Computed values

V6AlSn in #200
functional: OFR2
calculated Eg: 0.0 eV